Computed values

- β-Ga2O3–β-Al1.25In0.25Ga0.5O3 heterointerface, coherently strained to (010)-oriented β-Al0.25Ga1.75O3: a dielectric-dependent hybrid + SOC conduction band offset Ec(β-Al1.25In0.25Ga0.5O3) − Ec(β-Ga2O3) 0.746 eV, calculated bandgap of β-Ga2O3 5.107 eV, calculated bandgap of β-Al1.25In0.25Ga0.5O3 5.965 eV